First-principles data

Si3N4/Al0.25Ga0.75N stack with interfaces on the polar Al0.25Ga0.75N faces, Si atom (bonded to 4 N at 1.71 to 1.87 Å; 1.9 Å from the defect's centre; 1.2 Å into the amorphous Si3N4 from the interface at the N face (000-1) of Al0.25Ga0.75N) at an N dangling bond (backed by two Ga and one Al) (charge -1; 0.7 Å into the Al0.25Ga0.75N from the interface at the N face (000-1) of Al0.25Ga0.75N) in a stack by HSE06 ΔSCF (remark: atoms' shifts narrowly missed their lab check; one small model of the interface; the defect has rebonded away from its first site; the frozen core made Si's shifts 12% too large in test molecules) → Si 2p CLS vs. the same atom with the defect absent -0.45 eV